| Compound | Space group | System | Theory | Principal ¹³C hyperfine value (smallest in size) [MHz] | Principal ¹³C hyperfine value (middle in size) [MHz] | Principal ¹³C hyperfine value (largest in size) [MHz] | Core-polarization part of the isotropic ¹³C hyperfine coupling [MHz] |
|---|---|---|---|---|---|---|---|
| 4H-SiC | P63mc | interstitial Pt, 4H polytype, charge -1, spin 1/2, about C1 symmetry, nucleus: C with 3 Si at 1.79 to 1.91 Å and 1 Pt at 2.02 Å, 2.39 Å from the atom with the most spin | DFT-HSE06 | 18.9 | 19.5 | 44.8 | -9.18 |
| diamond (C) | - | Be$_\text{C}$, charge +1, spin 3/2, about Td symmetry, nucleus: C with 4 C at 1.54 Å, 4.36 Å from the atom with the most spin, mean of 12 alike | DFT-HSE06 | -0.76 | -1.45 | -1.46 | -0.09 |
| α-Al$_2$O$_3$ | R$\bar{3}$c | V$_\text{Al}$-C$_\text{Al}$ complex, charge +3, spin 5/2, about C1 symmetry, nucleus: C with 3 O at 1.28 to 1.29 Å, part of the defect, 6.87 Å from the atom with the most spin | DFT-HSE06 | -0.10 | -0.29 | 0.42 | 0.00 |